formula; space group; case; theory; remark; ΔE_sub [eV]
IrPtSi2; P21/m, monoclinic; As dopant on a Si site (AsSi) (6-fold site), 1 out of 16; SevenNet-0 (machine-learned potential); -; 1.0
Li2Ga2AlGe; P1, triclinic; Zn dopant on a Ga site (ZnGa) (site 3 of 4), 1 out of 8; DFT (PBE); doubtful: it includes the strain energy of another functional's geometry; 0.4
GaSe; -; Zn dopant on a Ga site (ZnGa) in a sheet, 1 out of 18; MACE-MPA-0 (machine-learned potential); -; 0.2
Ta2W2Mo; R3m, rhombohedral; Ti dopant on a Mo site (TiMo), 1 out of 7; PET-OMat-S (machine-learned potential); -; 0.3
Hf2TiCN2; P3m1, trigonal; Se dopant on a C site (SeC), 1 out of 4; r2SCAN+rVV10; doubtful: it includes the strain energy of another functional's geometry; 2.4
Mg3CdS4; R3m, rhombohedral; Cu dopant on a Cd site (CuCd), doped at 1 in 4, biaxially strained by -1.5% in the (111) plane; DFT (PBEsol); -; 1.7
SiGe; P3m1, trigonal; In dopant on a Si site (InSi), 1 out of 18; PET-OMat-S (machine-learned potential); -; 0.9
LiC; Immm; Ga substituting for C, 1 in 16; DFT (PBE); doubtful: it includes the strain energy of another functional's geometry; 3.8
TiCoSi; P31m, trigonal; Ga dopant on a Si site (GaSi) (next to 3 Co and 6 Ti), 1 out of 9; DFT (PBE); -; 1.2
delafossite LuAgO2; R-3m, rhombohedral; Pb dopant on an Ag site (PbAg), 1 out of 7; DFT (PBEsol); -; 0.4
RuB2; Pmmn; Co substituting for Ru, 1 in 16; DFT (PBEsol); -; 0.7
fcc Au; -; substitutional Al atom (AlAu), 1 out of 27; r2SCAN+D4; doubtful: it includes the strain energy of another functional's geometry; -1.1